Computed values

## H-decorated In vacancy near the interface of amorphous HfO2 on amorphous In2O3, 3.0 Å deep in a-In2O3, measured from interface 1
HISS results
remark: one site in one model; shallow levels aren't counted; includes a wider rearrangement of the stack
stable defect charge at E_F − E_V = 0, with E_V that of a-In2O3: 4 e
stable charge state with the Fermi level at the conduction band minimum of a-In2O3: -2 e